{"formula": "PbCdSn2Se4", "sg": "Pmmm", "case": "neutral Cd-on-Sn antisite, 32-atom cell", "xc": "r²SCAN0", "remark": "doubtful: the k-mesh, or the interpolation on it, may be too coarse", "computed max. energy gap near EF [eV]": 0.334}
{"formula": "ordered In0.5Ga2.5S4", "sg": "P2/m", "xc": "PET-OMat-S (machine-learned potential)", "remark": "doubtful: it includes the strain energy of another functional's geometry", "E_form [eV/atom]": -0.50}